r2SCAN molecular dynamics predicts that one impact of a neutral 35 eV Ar atom on restructured model of amorphous Si3N4 containing NH2 and NH (incident along the normal, aimed at a point 0.1 Å from the middle of the widest gap between the top atoms, on a line that passes 1.87 Å from H 2.1 Å below the top and 0.54 Å from N 3.1 Å below the top, slab at 0 K, depths below the host's highest atom, negative above it) (remark: the total energy wasn't well conserved; one trajectory, not a mean; a learned potential made the glass) has a projectile kinetic energy at 42.4 fs of 5.51 eV, a projectile kinetic energy at 96.5 fs of 0.75 eV, a projectile kinetic energy at 208.5 fs of 0.91 eV, a projectile kinetic energy at 254.4 fs of 1.92 eV and a projectile kinetic energy at 313.1 fs of 2.25 eV.

r2SCAN+rVV10 gives the nonpolar orthorhombic Pbcn polymorph of HfO2 at cation fractions of 6.25% Gd and 6.25% Nb (unstressed, disorder represented by a single Hf28Gd2Nb2O64 quasirandom cell) (remark: not checked against measurements) an energy relative to the polar o-phase (Pca2_1) of 62.8 meV per formula unit.

RPBE predicts that Ir(Co) in B20 cobalt monosilicide (P213) (remark: not checked against measurements) has a V_rel of 6.3 Å3, a slope of the defect formation energy versus biaxial strain in the (001) plane (tensile positive) of -98 meV/% and a slope of defect formation energy vs. axial tensile strain, uniaxial stress in the [100] direction of -35 meV/%.

r²SCAN gives SnO2 (P42/mnm) with H on 3.12% of the O sites (1.7×10²¹ cm⁻³) (periodic array of neutral dopants, at the undoped r2SCAN lattice, no spin-orbit coupling) (remark: the same calculation in HSE06 missed its lab check; the Fermi level is uncertain) a Fermi level with the valence band maximum set to zero of 3.255 eV and an increase in the optical absorption threshold energy of 1.705 eV.